| Compound | Case | Theory | Remark | Result |
|---|---|---|---|---|
| α-cristobalite SiO2(101) with 4.9 single silanols per nm² | reaction O-SiH2I* + H2O → O-SiH2(OH)* + HI (co-reactant's ligand exchange; following O-H* + SiH2I2 → O-SiH2I* + HI; the grafted Si is bonded to one O of the surface), 1.63 nm² cell | transition-state theory on RPBE//r²SCAN+rVV10 | r2SCAN+rVV10 missed its lab check on barriers | common logarithm of the barrier-crossing frequency per free site, in s⁻¹, from the gas at 1 Torr and 100 °C -5.5; common logarithm of the barrier-crossing frequency per free site, in s⁻¹, from the gas at 1 Torr and 200 °C -4.2; common logarithm of the barrier-crossing frequency per free site, in s⁻¹, from the gas at 1 Torr and 300 °C -3.3; common logarithm of the barrier-crossing frequency per free site, in s⁻¹, from the gas at 1 Torr and 400 °C -2.7; log₁₀ of the first-order rate constant for reaction from the adsorbed state, in s⁻¹, at 100 °C 1.6; log₁₀ of the first-order rate constant for reaction from the adsorbed state, in s⁻¹, at 200 °C 3.8 |
| hydroxylated bixbyite In2O3(111) surface with a bridging OH density of 3.4 nm⁻² | reaction O-InMe2* + O3 → O-InMe(CH2-OOOH)* (oxidant's insertion; following O-H* + InMe3 → O-InMe2* + CH4; the grafted In is bonded to one O and one OH of the surface), 1.78 nm² cell | transition-state theory on HSE06-D3(BJ)//r²SCAN+rVV10 | not checked against measurements; a higher saddle may lie on the way; a lower path may exist; one determinant describes ozone poorly | common logarithm of the barrier-crossing frequency per free site, in s⁻¹, from the gas at 1 Torr and 100 °C -2.0; common logarithm of the barrier-crossing frequency per free site, in s⁻¹, from the gas at 1 Torr and 200 °C -1.3; common logarithm of the barrier-crossing frequency per free site, in s⁻¹, from the gas at 1 Torr and 300 °C -0.8; common logarithm of the barrier-crossing frequency per free site, in s⁻¹, from the gas at 1 Torr and 400 °C -0.3; log₁₀ of the first-order rate constant for reaction from the adsorbed state, in s⁻¹, at 100 °C 2.5; log₁₀ of the first-order rate constant for reaction from the adsorbed state, in s⁻¹, at 200 °C 4.8 |
| bare Ge(111), with adatoms and rest atoms (2×2) | etch step SF4(g) → F (on 1 Ge) + SF3 (on 1 Ge) (SF4 breaking its S-F bond), 1.66 nm² cell | transition-state theory on rev-vdW-DF2//r²SCAN+rVV10 | not checked against measurements | log10 of the elementary-step rate per free surface site in s⁻¹ from the gas at p = 1 Torr and T = 250 °C 4.5; log10 of the elementary-step rate per free surface site in s⁻¹ from the gas at p = 1 Torr and T = 600 °C 3.4; base-10 logarithm of the first-order rate constant in s⁻¹ for reaction of the adsorbed reactant at 25 °C 11.5; base-10 logarithm of the first-order rate constant in s⁻¹ for reaction of the adsorbed reactant at 250 °C 11.8; base-10 logarithm of the first-order rate constant in s⁻¹ for reaction of the adsorbed reactant at 600 °C 12.0 |
| otherwise clean (10-10)-oriented GaN surface | reaction SiH2Cl2(g) + NH2* → NH(SiH2Cl)* + HCl(g) (exchange with a surface group; the two bonds swap partners) at a surface Ga atom, a neighbouring N bears H, 1.32 nm² cell | transition-state theory on r²SCAN+rVV10 | not checked against measurements; a barrierless path may exist; a lower path may exist; the products lie above the transition state | common logarithm of the barrier-crossing frequency per free site, in s⁻¹, from the gas at 1 Torr and 1100 °C 4.3; log10(k/s⁻¹) from an intermediate at 700 °C 6.6; log10(k/s⁻¹) from an intermediate at 900 °C 7.9; log10(k/s⁻¹) from an intermediate at 1100 °C 8.9 |